When Co(PF6)2 [#2] is calculated with r2SCAN+U+rVV10 shifted to the HSE06 gap, the direct optical absorption onset E_onset at 1 μm⁻¹ is 6.62 eV, the calculated optical absorption onset relative to Eg is 1.28 eV, the direct optical absorption onset E_onset at 10 μm⁻¹ is 9.03 eV, the direct absorption coefficient at 589 nm is 0.00 per μm and the ideal solar cell efficiency for a 0.5 μm thick absorber with direct absorption only is 0.0 %.
When C10H32CoN6O16S2 [P-1] is calculated with r2SCAN+U+rVV10 shifted to the HSE06 gap, the direct optical absorption onset E_onset at 1 μm⁻¹ is 4.31 eV, the calculated optical absorption onset relative to Eg is 0.74 eV, the direct optical absorption onset E_onset at 10 μm⁻¹ is 4.38 eV, the direct absorption coefficient at 589 nm is 0.00 per μm and the ideal solar cell efficiency for a 0.5 μm thick absorber with direct absorption only is 0.0 %.
We ran r2SCAN+rVV10 shifted to the HSE06 gap on C12H28Cs2MgN12O22 [P-1] and found that its direct optical absorption onset E_onset at 1 μm⁻¹ is 6.18 eV, its calculated optical absorption onset relative to Eg is 0.12 eV, its direct optical absorption onset E_onset at 10 μm⁻¹ is 6.26 eV, its direct absorption coefficient at 589 nm is 0.00 per μm and its ideal solar cell efficiency for a 0.5 μm thick absorber with direct absorption only is 0.0 %.
We ran r2SCAN+rVV10 shifted to the HSE06 gap on C9H24Al2N2 [#13] and found that its direct optical absorption onset E_onset at 1 μm⁻¹ is 6.33 eV, its calculated optical absorption onset relative to Eg is 0.04 eV, its direct optical absorption onset E_onset at 10 μm⁻¹ is 6.96 eV, its direct absorption coefficient at 589 nm is 0.00 per μm and its ideal solar cell efficiency for a 0.5 μm thick absorber with direct absorption only is 0.0 %.
When CeAl2CmO6 [#44] is calculated with r2SCAN+U shifted to the HSE06 gap, the direct optical absorption onset E_onset at 1 μm⁻¹ is 3.90 eV, the calculated optical absorption onset relative to Eg is 0.48 eV, the direct optical absorption onset E_onset at 10 μm⁻¹ is 6.45 eV, the direct absorption coefficient at 589 nm is 0.00 per μm and the ideal solar cell efficiency for a 0.5 μm thick absorber with direct absorption only is 0.1 %.
We ran r2SCAN shifted to the HSE06 gap on rubidium sodium rhenium oxide (Rb3Na2ReO6) [#12] and found that its direct optical absorption onset E_onset at 1 μm⁻¹ is 3.90 eV, its calculated optical absorption onset relative to Eg is 0.27 eV, its direct optical absorption onset E_onset at 10 μm⁻¹ is 4.32 eV, its direct absorption coefficient at 589 nm is 0.00 per μm and its ideal solar cell efficiency for a 0.5 μm thick absorber with direct absorption only is 0.1 %.
When potassium gallium selenide (KGaSe2) [#15] is calculated with r2SCAN+rVV10 shifted to the HSE06 gap, the direct optical absorption onset E_onset at 1 μm⁻¹ is 3.12 eV, the calculated optical absorption onset relative to Eg is 0.16 eV, the direct optical absorption onset E_onset at 10 μm⁻¹ is 3.75 eV, the direct absorption coefficient at 589 nm is 0.00 per μm and the ideal solar cell efficiency for a 0.5 μm thick absorber with direct absorption only is 3.1 %.
When barium promethium protactinium sulfide (Ba2PmPaS6) [#14] is calculated with r2SCAN+rVV10 shifted to the HSE06 gap (remark: 4f levels left out), the direct optical absorption onset E_onset at 1 μm⁻¹ is 3.21 eV, the calculated optical absorption onset relative to Eg is 0.05 eV, the direct optical absorption onset E_onset at 10 μm⁻¹ is 3.35 eV, the direct absorption coefficient at 589 nm is 0.00 per μm and the ideal solar cell efficiency for a 0.5 μm thick absorber with direct absorption only is 2.8 %.
We ran r2SCAN+U shifted to the HSE06 gap on CaMgMnO4F [#15] and found that its direct optical absorption onset E_onset at 1 μm⁻¹ is 3.59 eV, its calculated optical absorption onset relative to Eg is 0.09 eV, its direct optical absorption onset E_onset at 10 μm⁻¹ is 3.83 eV, its direct absorption coefficient at 589 nm is 0.00 per μm and its ideal solar cell efficiency for a 0.5 μm thick absorber with direct absorption only is 0.9 %.
We ran r2SCAN+U+rVV10 shifted to the HSE06 gap on MnSnGeCl6 [P-31c] and found that its direct optical absorption onset E_onset at 1 μm⁻¹ is 3.35 eV, its calculated optical absorption onset relative to Eg is 0.07 eV, its direct optical absorption onset E_onset at 10 μm⁻¹ is 3.86 eV, its direct absorption coefficient at 589 nm is 0.00 per μm and its ideal solar cell efficiency for a 0.5 μm thick absorber with direct absorption only is 2.0 %.
We ran r2SCAN shifted to the HSE06 gap on lithium lanthanum tin sulfide (LiLa3SnS7) [#173] and found that its direct optical absorption onset E_onset at 1 μm⁻¹ is 3.46 eV, its calculated optical absorption onset relative to Eg is 0.37 eV, its direct optical absorption onset E_onset at 10 μm⁻¹ is 3.60 eV, its direct absorption coefficient at 589 nm is 0.00 per μm and its ideal solar cell efficiency for a 0.5 μm thick absorber with direct absorption only is 1.3 %.
We ran r2SCAN+rVV10 shifted to the HSE06 gap on BaSiS3 [#15] and found that its direct optical absorption onset E_onset at 1 μm⁻¹ is 4.11 eV, its calculated optical absorption onset relative to Eg is 0.27 eV, its direct optical absorption onset E_onset at 10 μm⁻¹ is 4.59 eV, its direct absorption coefficient at 589 nm is 0.00 per μm and its ideal solar cell efficiency for a 0.5 μm thick absorber with direct absorption only is 0.0 %.
We ran r2SCAN shifted to the HSE06 gap on strontium tin fluoride (Sr2SnF8) [#8] and found that its direct optical absorption onset E_onset at 1 μm⁻¹ is 6.81 eV, its calculated optical absorption onset relative to Eg is 0.11 eV, its direct optical absorption onset E_onset at 10 μm⁻¹ is 7.43 eV, its direct absorption coefficient at 589 nm is 0.00 per μm and its ideal solar cell efficiency for a 0.5 μm thick absorber with direct absorption only is 0.0 %.
We ran r2SCAN+rVV10 shifted to the HSE06 gap on Rb3Nd2AcS6 [C2/m] (remark: 4f levels left out) and found that its direct optical absorption onset E_onset at 1 μm⁻¹ is 3.62 eV, its calculated optical absorption onset relative to Eg is 0.28 eV, its direct optical absorption onset E_onset at 10 μm⁻¹ is 3.78 eV, its direct absorption coefficient at 589 nm is 0.00 per μm and its ideal solar cell efficiency for a 0.5 μm thick absorber with direct absorption only is 0.8 %.
When thallium lead neptunium chloride (TlPbNpCl6) [#163] is calculated with r2SCAN+rVV10 shifted to the HSE06 gap, the direct optical absorption onset E_onset at 1 μm⁻¹ is 4.49 eV, the calculated optical absorption onset relative to Eg is 0.81 eV, the direct optical absorption onset E_onset at 10 μm⁻¹ is 5.02 eV, the direct absorption coefficient at 589 nm is 0.00 per μm and the ideal solar cell efficiency for a 0.5 μm thick absorber with direct absorption only is 0.1 %.
When cesium strontium manganese bromide (CsSrMnBr5) [#15] is calculated with r2SCAN+U+rVV10 shifted to the HSE06 gap, the direct optical absorption onset E_onset at 1 μm⁻¹ is 5.12 eV, the calculated optical absorption onset relative to Eg is 0.13 eV, the direct optical absorption onset E_onset at 10 μm⁻¹ is 5.90 eV, the direct absorption coefficient at 589 nm is 0.00 per μm and the ideal solar cell efficiency for a 0.5 μm thick absorber with direct absorption only is 0.0 %.